* hexagonal Ag5Sr [No. 191], +3% biaxial strain in the (11-20) plane: optB88-vdW (remark: doubtful) E_strained − E_unstrained 11.50 meV/atom
* hexagonal N4Ta3Zr [No. 187]: r2SCAN E_form -1.37 eV per atom
* tetragonal AgInS2 [No. 115]: PBEsol softest optical mode frequency at q = 0 (negative if unstable) 38.28 cm-1
* rhombohedral ordered Mg0.2Cd0.8Te [No. 160], +2.25% uniaxial strain along [1-100]: HSE06 lattice constant a 4.697 Å, c lattice constant 56.32 Å, crystal density 5.232 g/cm³, average nearest-neighbour interatomic distance 2.832 Å, minimum first-shell distance around Te 2.801 Å, distance from Te to its farthest first-shell neighbor 2.857 Å
* tetragonal IrTa7 [No. 139]: HSE06 D(E) averaged from about 0.2 eV below to about 0.2 eV above EF 0.579 states/eV per atom, Hill shear modulus 89.03 GPa, aggregate Young's modulus Y (VRH) 236.4 GPa, elastic stiffness coefficient c11 340.9 GPa, elastic stiffness coefficient c12 176.7 GPa, elastic stiffness coefficient c13 175.6 GPa
* tetragonal CuMgZn2 [No. 123]: HSE03 calculated band gap Eg 0.00 eV
* tetragonal BaCd3Zn [No. 107], on the lattice of BaZnIn3: PBEsol (remark: without LO-TO splitting) ω_max(Γ) 132 cm-1
* CuAuGaBO4 [I-4]: HSE06 E_form -1.23 eV per atom
* BeTe [F-43m], +1.5% biaxial strain in the (111) plane: PBEsol volume 22.5 Å^3/atom
* rhombohedral Br6Li2SbTl [No. 148]: DD-r2SCANH calculated band gap Eg 4.04 eV
* rhombohedral In4SSeTe2 [No. 160]: HSE06+D3 volume 32.2 Å^3/atom
* rhombohedral NiO3Si [No. 148]: DD-RSH-CAM largest local spin magnetic moment μ_spin 1.841 Bohr magnetons